Simulation summary

Cr_1 on Al(110); r²SCAN+rVV10 (remark: this method missed its lab check on metal adatoms; the adatom is metastable, as it's lower once it enters or rearranges the surface); adsorption energy from the free atom (negative if bound) -2.908 eV
bare Ni(111) substrate, ordered monolayer of the thiol C11H22S (R-SH → RS* + ½ H2, R = undec-10-enyl), 4.81 molecules per nm², 1 per cell; optB88-vdW on rev-vdW-DF2 geometries (remark: not checked against measurements); reaction energy per molecule (from the uncoated surface and the gas, negative if favourable) -2.75 eV
amorphous multicomponent oxide with In, Ga and Zn cations in a mole ratio of 1:4:1, O atom (bonded to 1 In and 2 Ga; 3.85 Å from the defect) at an O vacancy holding one H (charge -1; as H on metal; the missing O was bonded to 1 In and 2 Ga; nearest metals In at 1.8 Å, Ga at 1.8 Å, Ga at 2.4 Å, Ga at 3.2 Å and Ga at 3.3 Å); DFT-r2SCAN (remark: not checked against measurements; a learned potential made the glass; metals trap two of the electrons, and in HSE06 such forms are almost never as stable as charge +1; without the cell's charged background, about 0.2 eV higher per unit of positive charge; with the core hole its sign may differ); initial-state O 1s binding-energy shift (relative to its element's mean in the defect-free film) 0.18 eV; initial-state O 1s binding-energy shift (relative to the same atom without the defect) -0.28 eV
amorphous multicomponent oxide with In, Ga and Zn cations in a mole ratio of 10:1:1, O atom (bonded to 3 In and 1 Zn; 2.87 Å from the defect) at interstitial H (charge -1; as H on metal; nearest metals In at 1.8 Å, Zn at 2.7 Å, In at 2.9 Å, In at 3.3 Å and Ga at 3.3 Å); DFT-r2SCAN (remark: such values missed their lab check; a learned potential made the glass; the structure isn't a minimum in HSE06; usually not the lowest form at this charge); quadrupole coupling C_Q of ¹⁷O 1.73 MHz; field-gradient asymmetry η 0.77
β-ZrF4(100) with one added ZrF4 unit, reaction Zr(tfac)* + F* + Htfac(g) → Zr(tfac)2* + HF(g) (tfac = trifluoroacetylacetonate) at the added Zr atom (originally bonded to 6 F), 1.54 nm² cell; RPBE//r²SCAN+rVV10 (remark: not checked against measurements); reaction energy of the ligand's uptake 0.41 eV
amorphous In-Ga-Zn oxide (In:Ga:Zn = 3:1:1), Ga atom (neighbours O at 1.88, 1.93, 1.95, 1.95 and 1.98 Å; nearest metal Zn at 2.90 Å; 2.38 Å from the defect) at interstitial H (charge +1; as a hydroxyl; nearest metals Ga at 2.4 Å, In at 2.6 Å, Ga at 2.6 Å, In at 2.9 Å and In at 2.9 Å); LAK on r²SCAN geometries (remark: such values missed their lab check; a learned potential made the glass); quadrupole coupling C_Q of ⁷¹Ga 16.1 MHz; field-gradient asymmetry η 0.25
fluorinated monoclinic HfO2(-111), with 18.3 F per nm², one impact of a neutral 25 eV Ar atom, incident at 55° from the normal, on a line that passes 1.61 Å from F 1.2 Å above the top and 1.79 Å from F 0.3 Å above the top, slab at 0 K, depths below the host's highest atom, negative above it; r²SCAN molecular dynamics (remark: one trajectory, not a mean); kinetic energy of the projectile (at 1.2 fs) 25.02 eV; kinetic energy of the projectile (at 7.1 fs) 24.99 eV; kinetic energy of the projectile (at 13 fs) 24.91 eV; kinetic energy of the projectile (at 18.9 fs) 24.83 eV; kinetic energy of the projectile (at 24.9 fs) 24.66 eV; kinetic energy of the projectile (at 30.8 fs) 23.37 eV
α-cristobalite SiO2(101) with 4.9 F per nm², etch step (*O)SiF3 + ClF3(g) → *OClF2 + SiF4(g) (ClF3 breaking the last Si-O back bond; once the site has reacted with 2 HF), 1.63 nm² cell; r²SCAN+rVV10; zero-point correction to the adsorption energy before reaction 0.02 eV
reaction TaCp(NH)* + H* → Ta(NH)* + CpH* on N-terminated ε-TaN(10-11); rev-vdW-DF2 (remark: this method puts whole depositions too far uphill); reaction energy (each species adsorbed separately) 1.46 eV
4H-carborundum (P6₃mc), complex of interstitial fluorine and a vanadium substitutional on silicon, 4H polytype, charge -1, spin 1/2, on the hexagonal site of Si, about Cs symmetry, nucleus: Si with 4 C at 1.89 to 1.91 Å, 3.11 Å from the atom with the most spin, mean of 2 alike; r²SCAN on HSE06 geometries (remark: the isotropic part lacks core polarization); isotropic ²⁹Si hyperfine coupling a -6.53 MHz; axial ²⁹Si hyperfine coupling b (A∥ = a + 2b) -0.83 MHz
F-43m InSb containing 9.0×10²⁰ cm⁻³ of C_Sb defects (6.25% of Sb sites), periodic array of neutral dopants, at the undoped r2SCAN+rVV10 lattice, no spin-orbit coupling; DFT-r2SCAN (remark: not checked against measurements; the doped cell's gap is inverted); shift of the valence band edge on doping (aligned at the host's cores) 0.016 eV; spectral weight kept by the valence band edge 93 %; share of the valence band edge on C 2.6 %; shift of the conduction band edge on doping (aligned at the host's cores) -0.327 eV; spectral weight kept by the conduction band edge 87 %; share of the conduction band edge on C 4.1 %
OH⁻-mediated Ge–O cleavage of Ge(OH)₃-OSiH₃, a cluster model of oxidized SiGe, in aqueous solution, 2 further explicit waters, etchant at 1 mol/L, associative path; ωB97M-V/SMD//B3LYP-D4 (remark: this method missed its lab check); gas-phase electronic part of the Gibbs energy barrier at 25 °C 2.2 kJ/mol; continuum solvation part of the Gibbs energy barrier at 25 °C 24.3 kJ/mol; zero-point part of the Gibbs energy barrier at 25 °C -1.8 kJ/mol; thermal enthalpy part of the Gibbs energy barrier at 25 °C -5.8 kJ/mol; entropic (-TΔS) part of the Gibbs energy barrier at 25 °C 14.3 kJ/mol
hydroxylated α-Al2O3(0001), with 15.3 bridging OH per nm², reaction O-SiH2(NHtBu)* + H2O → O-SiH2(OH)* + tBuNH2 (co-reactant's ligand exchange; following O-H* + SiH2(NHtBu)2 → O-SiH2(NHtBu)* + tBuNH2; the grafted Si is bonded to one O of the surface), 1.37 nm² cell; r²SCAN+rVV10 (remark: not checked against measurements); adsorption energy before reaction (negative if bound) -0.66 eV; reaction energy (from the separated reactants to the separated products) -0.29 eV; reaction energy (from the separated reactants to the separated products, at the best site found) -0.43 eV; reaction energy (from the separated reactants to the adsorbed products, before desorption) -1.00 eV; desorption energy of the gaseous product 0.70 eV
amorphous multicomponent oxide with In, Ga and Zn cations in a mole ratio of 5:1:3, O atom (bonded to 2 In and 2 Zn; 3.82 Å from the defect) at an O vacancy holding one H (charge -1; as H on metal; the missing O was bonded to 2 In and 2 Zn; nearest metals In at 1.7 Å, In at 2.0 Å, Zn at 2.3 Å, Zn at 2.9 Å and Ga at 3.6 Å); LAK on r²SCAN geometries (remark: such values missed their lab check; a learned potential made the glass; it may ionize in a larger cell; metals trap two of the electrons, and in HSE06 such forms are almost never as stable as charge +1); quadrupole coupling C_Q of ¹⁷O -1.79 MHz
ZrSSe over ZrSe₂ (S, Zr and Se planes from the bottom up) under AbC AcB-to-AbC BaC sliding, sites lettered from the bottom, anions in capitals, strained to a common lattice; DFT (LDA) (remark: not checked against measurements; rough, as the gap is nearly or fully closed); change in the electrostatic potential step (vacuum above minus below) -138.7 mV; switchable 2D polarization (half the magnitude of the change in the vertical dipole per area) 0.614 pC/m; sliding barrier (out of AbC BaC stacking) 10.94 meV per unit cell; sliding barrier per area (out of AbC BaC stacking) 0.931 meV/Å²; sliding barrier (out of AbC AcB stacking) 10.50 meV per unit cell; peak interlayer shear stress (out of AbC BaC stacking) 213 MPa
molybdenum hemicarbide (Pbcn), zirconium diffusing by the vacancy mechanism, on Mo's site, paired with a vacancy of Mo, axes a < c < b; RPBE on r²SCAN geometries (remark: the same calculation in r2SCAN missed its lab check); activation energy of diffusion at a fixed vacancy concentration 2.54 eV
amorphous SiOₓ with x = 1.5 (modelled as Si44O66), reaction Si-Si + HCl → Si-Cl + H-Si of one molecule with one Si-Si bond, at one 2.33 Å bond picked as typical, with the attacked Si bonded to 3 O and 1 Si, and the leaving Si to 1 O and 3 Si at angles of 104°, 108° and 114° to the bond; r²SCAN+rVV10 (remark: this method missed its lab check on reaction energies; the glass is a bond-switching model); reaction energy (from the free gas and the empty glass, negative if favourable) 0.10 eV
amorphous indium gallium oxide with an atomic In:Ga ratio of 1:1, In atom (bonded to 5 O; 3.73 Å from the defect) at an O vacancy (charge 0; the missing O was bonded to 1 In and 2 Ga; nearest metals In at 1.3 Å, Ga at 1.6 Å, In at 3.5 Å, Ga at 3.5 Å and Ga at 3.5 Å); LAK on r²SCAN geometries (remark: such values missed their lab check, which had only other elements; a learned potential made the glass; includes a lasting rearrangement of the glass; the sign means little, as η is near 1); quadrupole coupling C_Q of ¹¹⁵In -94 MHz
reaction 5 Ti(CH3)2Cp2(g) + 6 Si2Cl6(g) + 20 H2(g) → Ti5Si3(s) + 9 SiCl4(g) + 30 C2H4(g); CCSD(T) with measured sublimation enthalpies and rev-vdW-DF2's formation energy of the solid; reaction enthalpy at 298 K 6.12 eV
GeS₂ with an amorphous structure, one NH3 molecule, at one cell's lowest site, centred 1.3 Å from the nearest atom of the undisturbed glass, closest contact N to Ge 1.98 Å, at rest; r²SCAN+rVV10 (remark: a learned potential made the glass); Bader charge of the molecule 0.14 e; longest bond length in the molecule 1.048 Å; largest displacement of an atom of the glass 0.90 Å; strain energy of the glass 1.29 eV; strain energy that stays once the gas is removed 0.82 eV
interfacial In in the Mo(110)/SiO₂(0001) coincidence interface (crystalline SiO₂, α-quartz structure, O-terminated), one solute atom per 1.19 nm², matched at 17:6 surface cells, rotated by 4.7°, SiO2 strained by -0.9% and -4.3%; RPBE (remark: the same calculation in r2SCAN missed its lab check; an idealized interface, with no sites tried inside the SiO2; the partner has distorted; the conductor would break within itself first; the fracture surfaces are metastable; the bare oxygen-rich face may have a lower form); Rice-Wang change in the work of separation per solute atom (negative if embrittling) (solute on the Mo fracture surface) -2.89 eV
excess helium atom in a-TiN, in one cell, at the most stable site, with nearby atoms Ti 2.08, N 2.34, N 2.36, Ti 2.40, Ti 2.53 Å away, without zero-point energy; DFT-r2SCAN (remark: not checked against measurements; a learned potential made the glass); solution energy at the most stable site (per atom, from He gas) 1.16 eV
GaN, layered hexagonal, buckling suppressed by constraint, Lu dopant on 33.3% of cation sites, clamped to the wurtzite phase's (0001) plane at -3% biaxial strain, one quasi-random Ga32Lu16N48 cell; DFT-PBEsol (remark: not checked against measurements); energy relative to the wurtzite film 440.7 meV per formula unit
AlCpCl2 adsorbed on Al-terminated D023-ZrAl3(110); detailed balance with unit sticking on r²SCAN+rVV10//rev-vdW-DF2 (remark: the same calculation in rev-vdW-DF2 missed its lab check on binding energies); log10 of the desorption rate constant in s⁻¹ (200 °C) -6.5; log10 of the desorption rate constant in s⁻¹ (300 °C) -2.3; log10 of the desorption rate constant in s⁻¹ (400 °C) 0.6
Ge(110) capped by a monolayer of H, one on each topmost Ge, etch step (*Ge)(*GeH)2GeBr + Br(g) → (*GeH)2GeBr2 + *Ge• (Br• breaking the Ge-Ge back bond), 1.36 nm² cell; rev-vdW-DF2//r²SCAN+rVV10 (remark: not checked against measurements; without the halogen atom's spin-orbit coupling); reaction energy (from the separated reactants to the product) -1.25 eV
zinc blende ZnSe, arsenic substitutional on selenium (As_Se), charge -1, atom: Zn with 1 As at 2.36 Å and 3 Se at 2.49 Å, 2.4 Å from the defect; r²SCAN ΔSCF (remark: such values missed their lab check, which had only other elements); core-level Zn 2p binding-energy shift (relative to the perfect crystal) -0.80 eV; initial-state part of the Zn 2p shift (relative to the perfect crystal) -0.67 eV; final-state (screening) part of the Zn 2p shift (relative to the perfect crystal) -0.13 eV
reaction Mo(acac)3* → Mo(CH₃C(O)CC(CH₃)O)(acac)2* + H* on Mo(110) precovered with 9.1 H per nm², 1.75 nm² cell, acac: acetylacetonate; harmonic transition-state theory on RPBE//rev-vdW-DF2 (remark: may be too fast, as any rise to the separated fragments isn't counted); log10 of the forward rate constant in s⁻¹ (200 °C) 7.7; log10 of the forward rate constant in s⁻¹ (300 °C) 8.7; log10 of the forward rate constant in s⁻¹ (400 °C) 9.4; log10 of the reaction probability per collision from the gas (300 °C, if the layer doesn't block it) -9.5
bare β-Si3N4(0001), Si atom (in Cl3Si; bonded to 3 Cl, and to Si of the surface) of the adsorbed product of the step SiCl3* → SiCl2* + Cl* (earlier: Si2Cl6 dissociates at its bond to SiCl3; SiCl3 = trichlorosilyl), coverage 0.67 per nm²; HSE06 ΔSCF on r²SCAN+rVV10 geometries (remark: not checked against measurements; the surface is metastable, as it has a lower form; the product may have lower forms); core-level Si 2p3/2 binding-energy shift (relative to Si bonded to 3 Cl and Si in gaseous Si2Cl6) -1.62 eV
amorphous indium zinc oxide with an atomic In:Zn ratio of 5:1, O atom (of a hydroxyl; neighbours Zn at 2.04 Å (which has 4 O), In at 2.20 Å (6 O), Zn at 2.25 Å (4 O); H at 0.965 Å; 0.97 Å from the defect) at interstitial H (charge +1; as a hydroxyl; nearest metals Zn at 2.6 Å, In at 2.7 Å, Zn at 2.8 Å, In at 2.9 Å and In at 3.2 Å); r²SCAN with half a core hole (remark: such values missed their lab check; a learned potential made the glass); shift of the onset of the O K-edge absorption (relative to the same atom without the defect) 2.67 eV; shift of the centroid of the O K-edge absorption (relative to the same atom without the defect) 1.35 eV
H-covered InN(0001) surface, reaction In(CH3)3(g) + H* → In(CH3)2* + CH4(g) (exchange with a surface group; the molecule's C atom bonds to the surface group's H atom, and the rest of the molecule stays on the surface) at a surface In atom, H on three top atoms in four, 1.30 nm² cell; r²SCAN+rVV10 (remark: a carrier lies partly on the slab's underside; other bonds change too); Bader charge of the reacting H atom at the transition state -0.04 e; Bader charge of the reacting C atom at the transition state -0.36 e
La₂Hf₂O₇ with an amorphous structure, reaction La-O + H2O → La-OH + H-O of one molecule with one La-O bond, at one 2.5 Å bond picked for a low product, with the attacked La bonded to 7 O, and the leaving O to 2 Hf and 1 La at angles of 105° and 108° to the bond, in the product; r²SCAN+rVV10 (remark: a learned potential made the glass; other bonds change too; the attacked bond doesn't fully break); distance from the attacked La to the leaving O 2.71 Å; distance from the attacked La to the molecule's O 2.65 Å; distance from the molecule's O to the transferred H 3.60 Å; distance from the leaving O to the transferred H 1.00 Å
interstitial molecular O₂ in amorphous indium zinc oxide (In:Zn = 1:2), at a site beside a void where it rests at charge 0 as a triplet O2 molecule, with O bonded to Zn at 2.25 Å, Zn at 2.41 Å, and O bonded to no metal, Fermi level at the conduction band minimum, against O2 gas; DFT-r2SCAN (remark: a learned potential made the glass; not checked against measurements, and a related check on crystals missed; without dispersion; one site in one model; includes a lasting rearrangement of the glass); formation energy (charge -1) 0.55 eV